First-principles data

[r2SCAN] AgAuBr4Cl2Cs2(100) in I4/mmm, 7.5 Å thick film: valence band maximum below the vacuum level = 6.5 eV
[PBEsol] N2STh2(11-20) in P-3m1, 4.0 Å thick film: valence band maximum below the vacuum level = 3.9 eV
[r²SCAN+rVV10] N2SeZr2(10-11) in P63/mmc, 12.2 Å thick film: valence band maximum below the vacuum level = 5.8 eV
[r²SCAN+SOC] Ba4Bi2S(110) in C2/m, 8.9 Å thick film: valence band maximum below the vacuum level = 2.7 eV
[PBEsol] scheelite-type CaMoO4(101) in I41/a, 9.5 Å thick film: valence band maximum below the vacuum level = 6.2 eV
[PBEsol+U+SOC] ClH2NdO2(010) in P21/m, 5.7 Å thick film: valence band maximum below the vacuum level = 6.1 eV
[PBEsol] ClIRb(100) in P-1, 18.3 Å thick film: valence band maximum below the vacuum level = 5.3 eV
[TASK] CdMgSe3Zn(11-20) in P3m1, 6.2 Å thick film: valence band maximum below the vacuum level = 6.0 eV